Calculated properties

Within PBEsol, Cu2SnTe3 (space group Imm2) (at 2 GPa) is found to have a density of states N(E) averaged over approximately E_F ± 0.2 eV of 0.133 states/eV per atom.